The point defect Li_i in polar orthorhombic HfO2 in Pca2_1 (in the lowest form on its migration path) was studied in DFT-r2SCAN (remark: not checked against measurements), where its lowest principal value of the elastic dipole (positive if it expands the crystal) (charge +1, Fermi level at the valence band top) equals 3.1 eV, its middle principal value of the elastic dipole (positive if it expands the crystal) (charge +1, Fermi level at the valence band top) equals 4.5 eV and its highest principal value of the elastic dipole (positive if it expands the crystal) (charge +1, Fermi level at the valence band top) equals 11.6 eV.
Within optB88-vdW//rev-vdW-DF2, breakdown of CHCHC already adsorbed on Al/Sc-terminated Al3Sc(111) into CHC* and CH* (remark: not checked against measurements) is found to have a reaction energy (each species adsorbed separately) of 0.59 eV.
the vapor-phase conversion of Ir(acac)(CO) into IrH2(acac)(CO) by oxidative addition of H2 (acac: acetylacetonate) was studied in r2SCAN-D4//ωB97X-D3(BJ) (remark: the same calculation in ωB97M-V missed its lab check on transition metals' reaction enthalpies), where its reaction enthalpy at 298 K equals -197.8 kJ/mol.
Within PW6B95-D3(BJ)//ωB97X-D3(BJ), the reactant complex of the gas-phase ligand exchange RhF6 + SiH2Cl2 → RhHF5 + SiHCl2F (quartet) (remark: not checked against measurements) is found to have an enthalpy at 298 K relative to the separated reactants of -8.0 kJ/mol.
TiCl4* → TiCl3* + Cl* on Si-terminated C54-TiSi2(111) with 17.6 Ti/nm² preadsorbed (1.36 nm² cell) was studied in harmonic transition-state theory on r2SCAN+rVV10//rev-vdW-DF2 (remark: the same calculation in rev-vdW-DF2 missed its lab check on clean surfaces' barriers; it may split as it lands; the program warned about an electronic state; may be too fast, as any rise to the separated fragments isn't counted), where its log10 of the forward rate constant in s⁻¹ (200 °C) equals 10.0, its log10 of the forward rate constant in s⁻¹ (300 °C) equals 10.5 and its log10 of the forward rate constant in s⁻¹ (400 °C) equals 10.9.
Within transition-state theory on optB88-vdW//r2SCAN+rVV10, tricarbonyl(trimethylenemethane)ruthenium adsorbed on a full inhibitor layer of hexanethiol (bound by HexSH → C6H13S* + ½ H2; 6.1 per nm²) on bare Cu(111) (1.48 nm² cell, gas at 10 Pa) (remark: not checked against measurements; with estimated vibrations) is found to have a log10 of the equilibrium fractional coverage by the intact molecule, ignoring reactions (250 °C) of -10.9.
The Si_Ga-O_i associate in monoclinic Ga2O3 (charge -1, on the Ga site with 4 O at 1.84 to 1.87 Å) was studied in DFT-r2SCAN, where its Bader charge of O (one atom 0.8 Å from the defect's centre) equals -1.45 e, its Bader charge of O (one atom 1.8 Å from the defect's centre) equals -1.46 e, its Bader charge of O (mean over 2 atoms 1.9 Å from the defect's centre) equals -1.46 e, its Bader charge of Ga (one atom 2.2 Å from the defect's centre) equals 1.95 e, its Bader charge of Ga (one atom 2.3 Å from the defect's centre) equals 1.98 e and its Bader charge of O (one atom 2.6 Å from the defect's centre) equals -1.43 e.
the H2O/2OH defect from one additional water molecule in amorphous In-Ga-Zn-O (cation composition 3:1:1) (charge 0, as two hydroxyls, with O bonded to In at 2.18 Å, In at 2.25 Å, In at 2.27 Å, and O bonded to In at 2.20 Å, In at 2.21 Å) was studied in DFT-r2SCAN (remark: a learned potential made the glass), where its highest harmonic wavenumber of the defect's atoms, with the host held equals 3748 cm-1 and its mean Bader charge of that O equals -1.25 e.
Within ωB97X-D3(BJ), gaseous SnMe3(vinyl) (name: trimethyl(vinyl)tin) is found to have a Hirshfeld charge on the Sn atom of 0.52 e, a Hirshfeld charge on each methyl ligand of -0.12 e and a Hirshfeld charge on the vinyl ligand of -0.15 e.
The removal of one surface atom as PBr3(g) on HBr-adsorbed InP(110) (surface density 4.1 HBr nm⁻², no preadsorbed species) (1.47 nm² cell) was studied in HSE06//r2SCAN+rVV10 (remark: not checked against measurements; an upper bound), where its removal energy (at the easiest site found, with any ligands taken from the surface) equals 5.43 eV.
The band of the antisymmetric N-H stretch of NH2 bonded to Si (one mode per cell) at the reacting site before the step N-MoF5* + NH3 → N-MoF4(NH2)* + HF (earlier: MoF6 binds at N-H and loses F as HF; one surface proton had also moved) on β-Si3N4(0001) surface terminated with 6.0 NH2 and 6.0 NH per nm² (1.5 nm² cell) was studied in DFT-PBEsol (remark: not checked against measurements; rough, from few k-points), where its infrared intensity (per cell, summed over both in-plane directions) equals 64 km/mol.
The etch step F(g) → F (on the site's own Ge), with none of the surface's bonds parted (the first reaction of F• near the Ge-Ge back bond of (*Ge)2GeF2; once the site has reacted with 1 F2) on Si0.5Ge0.5(100)-2×1 capped with one F per dimer atom (1.22 nm² cell) was studied in HSE06-D3(BJ)//r2SCAN+rVV10 (remark: this method missed its lab check on barriers; a barrierless path may exist; another bond may react more easily; its electronic state is in doubt; one random arrangement of the alloy; semilocal DFT tends to lower or remove radicals' barriers; the etchant has already bound at the start; the saddle covers only part of the step; the saddle may be that of another motion), where its reverse barrier equals 0.32 eV.
Within r2SCAN+rVV10, the reaction O-H* + MoO2Cl2 → O-MoO2Cl* + HCl at a full inhibitor layer of hexanethiol (bound by HexSH + OH* → C6H13S* + H2O; 4.5 per nm²), less one molecule per cell, on non-crystalline Al2O3 with 7.2 surface OH groups per square nanometer (1.11 nm² cell) (remark: not checked against measurements; one patch of a glass that a learned potential made; the separated products may be too high; the slab has a lower form) is found to have a reaction energy (from the separated reactants to the separated products) of 0.35 eV.
Within DFT-r2SCAN, CsCl-type RhAl(110) with a thin melt-quenched Al2O3 cap (layer of 50 atoms per nm², mean of 2 samples, 100 Å² surface cell) (remark: a learned potential made the layer) is found to have a mean Al-Al bond length between added atoms and the substrate of 2.85 Å, a mean Al-O bond length between added atoms and the substrate of 1.85 Å and a mean Rh-Al bond length between added atoms and the substrate of 2.69 Å.
Within rev-vdW-DF2, Ta(HN(CH3)2)(N(CH3)2)2N adsorbed on N-terminated ε-TaN(10-11) (remark: this method missed its lab check) is found to have a formation energy (against Ta(s), CH4(g), NH3(g) and H2(g)) of 0.37 eV.
Rh-site Sc impurity at the 60° dislocation (b = 1/2⟨110⟩) in cubic Rh in Fm-3m (Burgers vector 1/2⟨110⟩, line along ⟨110⟩, glide plane (111), one defect per 8.0 Å of line) was studied in DFT-PBEsol, where its distance from Sc to its nearest atom (at the core) equals 2.62 Å, its Löwdin charge of Sc (at the core) equals 0.34 e, its distance of its best site from the core's centre equals 3.0 Å and its excess Voronoi volume of its best site in the clean core equals 7.3 %.
Within RPBE ΔSCF on r2SCAN+rVV10 geometries, a Cl atom (in Cl2MoO; bonded to Mo) of the adsorbed product of the step MoO2Cl2 → MoOCl2* + O* on bare Al(111) (coverage 0.91 per nm²) (remark: not checked against measurements; the product may have lower forms) is found to have a core-level Cl 2p3/2 binding-energy shift (relative to Cl bonded to Mo in gaseous MoO2Cl2, after adding the adsorbate-free surface's work function) of -4.34 eV.
Within ωB97M-V/SMD//B3LYP-D4, the solution-phase Si-Si bond oxidation of SiHF2-SiH3 (Si cluster model, oxidizer: H2O2, solvent: water) (3 further explicit waters, etchant at 1 mol/L, multistep oxidation) (remark: this method missed its lab check; the change with temperature is unreliable) is found to have a Gibbs energy barrier at 80 °C (largest rise from the reactants or any minimum reached first) of 71.5 kJ/mol and a log10 of the Eyring rate per bond in s⁻¹ (80 °C, 1 mol/L of etchant) of 2.3.
Within transition-state theory on optB88-vdW//r2SCAN+rVV10, tricarbonyl(trimethylenemethane)ruthenium adsorbed on a full inhibitor layer of trimethylamine (bound by NMe3 → C3H8N* + ½ H2; 3.2 per nm²), less one molecule per cell, on clean Ru(0001) (1.57 nm² cell, gas at 10 Pa) (remark: not checked against measurements; it binds more strongly between the inhibitors; with estimated vibrations) is found to have a log10 of the equilibrium fractional coverage by the intact molecule, ignoring reactions (250 °C) of -5.9.
An ordered alloy with Te substituting for 1 of 16 Si atoms in Si in Fd-3m (neutral Si15Te cell of symmetry F-43m, in shear on (111) along [11-2], other stresses relaxed) was studied in DFT-PBEsol (remark: not checked against measurements; another distortion may set in much earlier; the structure may change to another form before the highest stress; the functionals may not fail in the same way; earlier instabilities weren't tested; the crystal gives way abruptly), where its ideal shear strength (first peak of the true stress) equals 2.75 GPa and its engineering shear strain at the peak stress equals 12.2 %.
the gas-phase dissociation HfMe(OMe)⁺ → Hf(OMe)⁺ + CH3 was studied in ωB97M-V//ωB97X-D3(BJ) (remark: not checked against measurements), where its dissociation energy at 0 K equals 2.77 eV.
Within r2SCAN+rVV10 on rev-vdW-DF2 geometries, an ordered monolayer of the thiol C8H18S (R-SH → RS* + H*, R = octyl, H* on a surface anion) on bare rutile SnO2(110) (remark: not checked against measurements; sensitive to the slab's thickness; a small difference, which magnifies errors; at one density or more, the slab's gap closes, so charge may pass between its sides) is found to have a reaction energy per added molecule (on going from 3.11 to 4.66 per nm², negative if favourable) of -0.7 eV.
HfCl4 adsorbed on non-crystalline Ta2O5 with 4.7 surface OH groups per square nanometer (1.27 nm² cell) was studied in rev-vdW-DF2//r2SCAN+rVV10 (remark: not checked against measurements; one patch of a glass that a learned potential made; the slab has a lower form), where its molecular adsorption energy (negative if bound) equals -1.84 eV.
gaseous GeEt3⁺ (singlet, cation of: triethylgermanium) was studied in ωB97X-D3(BJ), where its zero-point energy equals 5.355 eV.